- MnHgSe$_2$ (Cm), uniaxial ε_[001] = +3%, ε$_⊥$ = 0: DFT (PBE) mean nearest-neighbour (NN) spacing 2.592 Å, shortest Mn nearest-neighbour distance 2.553 Å, longest Mn–X distance (X = first-shell neighbor) 2.601 Å
- ordered Hf$_{0.125}$Ti$_{0.875}$Si$_{0.875}$Ge$_{0.125}$ (Pm), biaxially strained by +1.5% in the (001) plane: AM05 average DOS within approximately ±0.4 eV of the Fermi level 0.427 states/eV per atom
- CoNi2Cu (P2/m): DFT (PBEsol) ΔH$_f$ 0.08 eV/atom
- Mg$_3$GaN (Pm$\bar{3}$m): SevenNet-0 (machine-learned potential) volume per atom 16.4 Å^3/atom
- ordered Cs$_{0.5}$K$_{0.5}$Br (P$\bar{3}$m1): PET-OMat-S (machine-learned potential) G$_{VRH}$ 5.75 GPa, E$_{Hill}$ 14.80 GPa, elastic constant C$_{11}$ 17.13 GPa, elastic constant C$_{12}$ 8.66 GPa, elastic constant C$_{13}$ 7.36 GPa, elastic constant C$_{33}$ 24.31 GPa
- Mg$_2$ScPO$_2$ (I4/mmm), under 8 GPa pressure: SevenNet-0 (machine-learned potential) volume per atom 13.1 Å^3/atom
- zinc-blende indium monoarsenide (F$\bar{4}$3m): PBEsol0 calculated electronic band gap 0.70 eV; vs lab value: band gap = 0.36 eV (sphalerite, at Γ)
- Fe$_2$ZrSi$_2$ (I4/mmm): DFT (PBEsol) calculated electronic band gap 0.00 eV
- GeSiN$_2$O (P2$_1$), biaxially strained by +2.4% in the (001) plane: DFT-LDA electron effective mass 0.42 mₑ
- zinc germanium dinitride (R3m), ε_[0001] = +2%, uniaxial: DFT (PBEsol) a 3.171 Å, unit-cell edge length c 16.07 Å, ρ$_{calc}$ 5.909 g/cm^3, mean nearest-neighbour (NN) spacing 1.878 Å, longest N–X distance (X = first-shell neighbor) 2.120 Å, mean transverse strain ε$_{trans}$ -0.382 %
- ScYAl$_2$O$_6$ (R32), under 6 GPa pressure: PET-MAD-S 1.6 (machine-learned potential) volume per atom 9.5 Å^3/atom
- Tl$_2$VF$_5$ (Cmcm): PBE+U maximum site-projected spin moment 1.900 μB
- AlN (P63/mmc): GW (G₀W₀@PBE) calculated electronic band gap 3.26 eV; vs lab value: AlN (hexagonal, P63mc): band gap = 5.9 eV (293 K)
- LaSbSc2O6 (R32): CHGNet 0.3.0 (machine-learned potential) (remark: without LO-TO splitting) highest optical phonon frequency at Γ 653 cm-1
- Mg2ZnO3 (P-3m1), +1% uniaxial strain along [0001]: DFT-LDA calculated electronic band gap 2.82 eV
- VReS4, two-dimensional crystal, both in-plane lattice constants changed by +2%: DFT (PBEsol) direction-averaged hole mass m$_h$ (harmonic mean) 2.506 mₑ, E(ε) − E(0) 10.43 meV per atom, mean in-plane 2D stress (positive = tensile) 3.131 N/m